- chromium tin telluride Cr₂SnTe₄ (No. 227): r²SCAN+rVV10 states at the Fermi level per eV per atom of its element (Cr 3d) 0.74, states at the Fermi level per eV per atom of its element (Sn 5s) 0.32, states at the Fermi level per eV per atom of its element (Sn 5p) 0.35, states at the Fermi level per eV per atom of its element (Te 5s) 0.054, states at the Fermi level per eV per atom of its element (Te 5p) 0.41